## Ba₂SrInGaSn₂ [P1, No. 1]
MACE-MPA-0 (machine-learned potential) results
E_f: -0.57 eV atom⁻¹

## TiTa₂Ru₄Al [P4/mmm, No. 123]
HSEsol results
electronic DOS in a window of about ±0.2 eV centered on the Fermi energy: 0.315 states/eV per atom

## vanadium phosphide (VP) [I4₁md, No. 109], (110) slab, 13.3 Å film
r²SCAN results
specific surface energy: 2.22 J m-2

## LaScPd2 [P4/mmm], (110) surface, 7.2 Å film
r2SCAN+SOC results
specific surface energy: 0.93 J m-2